Simulation summary

- low-density amorphous InGaZnO4 (5.53 g/cm³), Ga atom (with a share of the trapped electrons; neighbours O at 1.84, 1.90 and 1.93 Å; nearest metal Zn at 2.34 Å; 1.7 Å from the defect) at an O vacancy (charge 0; the missing O was bonded to 2 Ga and 3 Zn; nearest metals Zn at 1.7 Å, Ga at 1.7 Å, Ga at 2.3 Å, Zn at 2.4 Å and Zn at 2.5 Å): LAK on r2SCAN geometries (remark: such values missed their lab check; a learned potential made the glass) ⁷¹Ga quadrupole coupling C_Q (eQV_zz/h) -11.2 MHz, electric field gradient asymmetry parameter 0.65